DFT results

DFT (PBEsol) predicts that Ga3AlSb2As2 [R3m] has a lowest zone-center optical phonon frequency (negative if imaginary) of 35.87 cm⁻¹.
HSE06 hybrid DFT gives Ba5Si [P4/mmm] (remark: doubtful: it includes the strain energy of another functional's geometry) an E_f of -0.06 eV atom⁻¹.